Computed values

Calculations on Y₂Cu₂P₃ in C2/m with r2SCAN yield a DOS at E_F of 0.046 per eV per atom.
Calculations on SrPb₂As₂ in R3̄m with HSE06 yield a calculated direct gap E_g^dir of 0.07 eV, a calculated E_g^SOC of 0.14 eV and a calculated E_g^dir (with SOC) of 0.17 eV.
Calculations on VMo₄ in R3̄m with r2SCAN yield a V 3d partial density of states at the Fermi level per eV per V atom of 0.64 and a Mo 4d partial density of states at the Fermi level per eV per Mo atom of 0.35.
With r2SCAN, we obtain for ZrNbCu₂Sn₄ in P4mm an avg. Bader charge (Zr) of 1.35 e, an avg. Bader charge (Nb) of 0.82 e, an avg. Bader charge (Cu) of -0.29 e and an avg. Bader charge (Sn) of -0.40 e.